Simulation summary

formula  space group  system  functional  remark  result
WVSTe₃  P3m1  -  vdW-DF-cx  -  calculated energy band gap 0.00 eV
ScPtCuGa  F4̄3m  -  HSE  -  calculated energy band gap 0.00 eV
InAg₂Sn₄  C2/m  -  PET-OMat-S (machine-learned potential)  -  B_0 46 GPa
PdAl₂F₅  P4/mmm  -  PBEsol+DMFT  -  calculated energy band gap 0.00 eV
Ba₂SrRuO₆  R3̄  -  GGA-PBEsol  -  formation energy from the elements -2.24 eV per atom
Ti₃InN  Pm3̄m  -0.8% uniaxial strain along [001]  GGA-PBEsol  -  volume 14.3 Å3/atom
Fe4AlSi3  P4/mmm  -2.4% biaxial strain in the (100) plane  MACE-MPA-0 (machine-learned potential)  -  energy difference ΔE with respect to the unstrained lattice 23.04 meV/atom; average in-plane normal stress (+ tensile, − compressive) -15.96 GPa
TiSiSe  P4/nmm  on the lattice of ZrSiSe  PET-OMAD-S (machine-learned potential)  -  lowest zone-center optical phonon frequency (negative if imaginary) 100.1 cm-1
MgLa₂CoCd  P4/mmm  -  MACE-MPA-0 (machine-learned potential)  -  Voigt–Reuss–Hill shear modulus 17.11 GPa; Young's modulus (Voigt–Reuss–Hill average) 44.73 GPa; elastic stiffness coefficient c11 60.71 GPa; elastic stiffness coefficient c12 27.18 GPa; elastic stiffness coefficient c13 23.78 GPa; elastic stiffness coefficient c33 78.71 GPa
Nb₃Ru₄Ag  I4/mmm  -  HSE  -  density of electronic states g(E) within roughly 0.2 eV on either side of the Fermi level 0.171 states/eV per atom
Ti₃Ru  Fm3̄m  at 10 GPa  SCAN  -  magnetic moment 0.70 μB/atom
Re₂VS₄Se₂  P3m1  -  r²SCAN+D3(BJ)  doubtful: it includes the strain energy of another functional's geometry  formation energy from the elements -0.54 eV per atom
TaPt₅  C2/m  -  LDA  -  volume 15.0 Å3/atom
La₃NbO₇  Cmcm  +0.8% uniaxial strain along [010]  MACE-MPA-0 (machine-learned potential)  -  energy difference ΔE with respect to the unstrained lattice 0.388 meV/atom; uniaxial stress (tension positive) 1.020 GPa
Ti₃Pt₄Bi₄  I4̄2m  +1% biaxial strain in the (100) plane  PET-OMAD-S (machine-learned potential)  -  energy difference ΔE with respect to the unstrained lattice 1.610 meV/atom; average in-plane normal stress (+ tensile, − compressive) 1.164 GPa
Fe7Ir  P4/mmm  -  HSE  -  volume 12.7 Å3/atom